r²SCAN+rVV10 run on NbSi2N4 (P-3m1) finished: crystal density = 4.61 g/cc, cohesive energy Ec = 6.26 eV per atom, N(EF) = 0.149 per eV per atom
PBE+U run on MoCrCl4F2 (No. 83) finished: crystal density = 3.09 g/cc
rev-vdW-DF2 run on LiGe2ICl4 (No. 5) finished: crystal density = 3.34 g/cc
r²SCAN+U run on Gd2NiRuO6 (P21/c) finished: crystal density = 8.18 g/cc, E_hull (compound itself excluded from the hull) = 10 meV/atom
r²SCAN run on NpAcO4 (No. 15) finished: crystal density = 9.30 g/cc, E_hull (compound itself excluded from the hull) = -32 meV/atom, cohesive energy Ec = 6.76 eV per atom
r²SCAN run on Mg5In2 (Ibam) finished: crystal density = 3.64 g/cc, E_hull (compound itself excluded from the hull) = -1 meV/atom, cohesive energy Ec = 2.03 eV per atom, N(EF) = 0.34 per eV per atom
r²SCAN run on BiLuF6 (No. 187) finished: crystal density = 8.62 g/cc, E_hull (compound itself excluded from the hull) = 88 meV/atom, cohesive energy Ec = 4.90 eV per atom
r²SCAN run on CuPrS2 (No. 14) finished: crystal density = 5.50 g/cc, E_hull (compound itself excluded from the hull) = -33 meV/atom
r²SCAN run on Cr3KS5 (No. 12) finished: crystal density = 3.35 g/cc, E_hull (compound itself excluded from the hull) = 38 meV/atom, cohesive energy Ec = 4.04 eV per atom
r²SCAN run on Na2BeB2O5 (Fdd2) finished: crystal density = 2.30 g/cc, cohesive energy Ec = 5.76 eV per atom
r²SCAN run on Mn2Co3NiSi2 (P4/nmm) finished: crystal density = 7.54 g/cc, E_hull (compound itself excluded from the hull) = 5 meV/atom, cohesive energy Ec = 4.82 eV per atom, N(EF) = 0.28 per eV per atom
r²SCAN+rVV10 run on SnHgAg2S4 (No. 7) finished: crystal density = 5.66 g/cc, E_hull (compound itself excluded from the hull) = 16 meV/atom, cohesive energy Ec = 3.15 eV per atom; vs expt.: SnHgAg2S4 (orthorhombic): density = 5.774 g/cm³ (calculated from lattice parameters, X-ray)
r²SCAN run on AlKICl3 (No. 62) finished: crystal density = 2.48 g/cc, E_hull (compound itself excluded from the hull) = 6 meV/atom, cohesive energy Ec = 3.41 eV per atom
r²SCAN run on RuNbGe (No. 62), non-spin-polarized finished: crystal density = 9.54 g/cc, cohesive energy Ec = 6.00 eV per atom, N(EF) = 0.729 per eV per atom
r²SCAN run on Ca5Mg (P-62m) finished: crystal density = 1.59 g/cc
r²SCAN run on NaPrFe2O5 (P212121) finished: crystal density = 5.15 g/cc, E_hull (compound itself excluded from the hull) = 68 meV/atom